First-principles data

r2SCAN+rVV10 predicts that rhombohedral PtLa7Br12 (R-3, No. 148) has a calculated band gap with spin-orbit coupling of 0.00 eV. r2SCAN+rVV10 predicts that monoclinic Tl3K4Cl8 (C2/m, No. 12) has a calculated band gap with spin-orbit coupling of 0.00 eV. r2SCAN meta-GGA predicts that tetragonal HfYGe (I4/mmm, No. 139) has a calculated band gap with spin-orbit coupling of 0.00 eV. r2SCAN meta-GGA predicts that monoclinic BiAlGa (P21/m, No. 11) has a calculated band gap with spin-orbit coupling of 0.00 eV.